Computed values

rVV10 run on C6H8O4 in P1, #1, 4 GPa (remark: doubtful) finished: hole mass (harmonic mean over directions) = 4.167 m_e
HSE06+D3 run on N in C2/m, #12, 2 GPa (remark: doubtful) finished: hole mass (harmonic mean over directions) = 3.976 m_e
r2SCAN run on Pb4ZnS5 in I4, #79 (remark: doubtful) finished: hole mass (harmonic mean over directions) = 0.498 m_e
r2SCAN+D3(BJ) run on HgI2 in Cmc2_1, #36 (remark: doubtful) finished: hole mass (harmonic mean over directions) = 0.900 m_e [observed: HgI2 (phase not stated): hole mass = 1.03 m_e (single crystal, in the basal plane, 1.2 K, cyclotron resonance)]
r2SCAN run on ordered ZnSe0.125Te0.875 in Fmm2, #42 finished: hole mass (harmonic mean over directions) = 0.234 m_e
vdW-DF-cx run on SnF4 in C2/c, #15 (remark: doubtful) finished: hole mass (harmonic mean over directions) = 1.338 m_e
LAK run on SrHfP2O8 in P-3m1, #164 finished: hole mass (harmonic mean over directions) = 2.189 m_e
TASK run on C7H6N4Se in P-1 (remark: doubtful) finished: hole mass (harmonic mean over directions) = 2.453 m_e
mTASK run on Cs2InH5 in P4/mmm, +2% uniaxial strain along [110], other dimensions held (remark: doubtful: the differences between the cells may be largely numerical noise or rounding) finished: hole mass (harmonic mean over directions) = 1.493 m_e
r2SCAN+D3(BJ) run on C17H22B10 in P-1, at 2 GPa (remark: doubtful) finished: hole mass (harmonic mean over directions) = 3.125 m_e
PBEsol run on CaAg2SnTe4 in I-42m finished: hole mass (harmonic mean over directions) = 0.238 m_e
rVV10 run on C6H4Br2O2S in Pc, #7, +1% equibiaxial strain in (001) (remark: doubtful) finished: hole mass (harmonic mean over directions) = 3.777 m_e
rev-vdW-DF2 run on SnPtS4 in P3m1, #156, -3% biaxial strain parallel to (0001), zero out-of-plane strain finished: hole mass (harmonic mean over directions) = 1.032 m_e, energy relative to the unstrained cell = 25.54 meV/atom, mean in-plane stress, positive in tension = -6.627 GPa
HSE06+D3(BJ) run on C3H20N4Se10 in Fmm2, #42 (remark: doubtful) finished: hole mass (harmonic mean over directions) = 2.828 m_e
r2SCAN run on Al5P2BiSb2 in R3m, #160 finished: hole mass (harmonic mean over directions) = 0.197 m_e
r2SCAN run on MgCdHgS3 in C222_1, #20 finished: hole mass (harmonic mean over directions) = 0.443 m_e, energy relative to the Imm2 order = -0.414 meV/atom